{"compound": "ordered Mg1.5Zn0.5OS", "space_group": "C2", "method": "MACE-MPA-0 (machine-learned potential)", "bulk modulus [GPa]": 73}